DFT results

Within r2SCANh, Mg$_5$HfNb$_5$O$_{18}$(BO$_3$) (space group Cc) (NSP calculation) is found to have a ρ$_{calc}$ of 4.26 g cm⁻³. the SmPd2Pb(001) surface (space group Pmma, orthorhombic) was studied in RPBE, where its RPBE E$_{ad}$(CH$_3$) equals 0.98 eV. Within DFT-HSE06, Na$_2$Si$_3$O$_7$ (disodium trisilicate) (space group C2/c) is found to have a calculated band gap of 6.82 eV. Within RPA, on RPBE's structures, the (010) surface of Pt$_3$B (space group P222$_1$) (sites: 1) is found to have a hydrogen adsorption energy in the random phase approximation of -0.47 eV. Ge$_3$SiTe$_4$ (space group R$\bar{3}$m) was studied in r2SCAN+rVV10, where its net magnetic moment μ equals 0.00 μB per atom. Within DFT-r2SCAN, La$_7$Nb$_{16}$N$_{32}$ (space group Pm) is found to have a volume of 12.8 Å^3/atom. Within DFT-r2SCAN, SmTiO2N (space group Pmn21) is found to have a ΔE$_f$ of -2.98 eV atom⁻¹. InSb$_3$O$_6$(PO$_4$)$_2$ (space group C2/m) was studied in DD-RSH-CAM with spin-orbit coupling, where its calculated bandgap difference (lowest direct − fundamental, DD-RSH-CAM) equals 0.00 eV. BaHo$_2$Te$_4$ (space group Pnma) was studied in DFT-HSE06 (remark: 4f levels left out), where its calculated band gap equals 1.34 eV. Within DFT-r2SCAN, MgS$_2$O$_3$ (space group Pnma) is found to have a compression modulus of 52 GPa. Within HSE06 with spin-orbit coupling where it matters, averaged at 300 K, over all directions, ZnAl$_2$Te$_4$ (zinc aluminum telluride) (space group I$\bar{4}$2m) (carriers: holes) is found to have an avg. m$_h$* at the HSE06 level of 0.54 m_e. Nb8Si11As5 (space group Amm2) was studied in DFT-r2SCAN, where its compression modulus equals 162 GPa. The (-111) surface of MoCd8As15 (space group P1) was studied in r2SCAN+rVV10 (remark: may be polar), where its γ$_{surf}$ equals 0.57 J m-2. Within DFT-r2SCAN, the (001) surface of Lu$_3$Cu$_3$AlSi$_2$ (space group Cmc2$_1$) is found to have a γ$_{surf}$ of 1.73 J m-2. Within DFT-r2SCAN, BaIrGe$_3$ (space group Cmmm) is found to have a calculated band gap of 0.00 eV. K$_2$AuAs (space group Cmcm) was studied in DFT-HSE06, where its calculated direct gap E$_g$^dir equals 1.58 eV and its calculated SOC-corrected band gap equals 1.44 eV.